Q: What does r2SCAN with HSE06 band edges give for a substitutional O impurity at the N site (O_N) in beta-SrCN2 (R-3m)?
A: The 0–0 transition energy for hole capture starting from charge state 0 is 2.99 eV, the relaxation energy for hole capture in charge state 0 is 2.40 eV, the avg. phonon energy (h⁺ capture at q = 0) is 81 meV, the lower-bound estimate of the Huang–Rhys parameter S for hole trapping in charge state 0 is 29.8 and the crossing-point barrier for nonradiative multiphonon hole capture by the center in charge state 0 is 0.04 eV.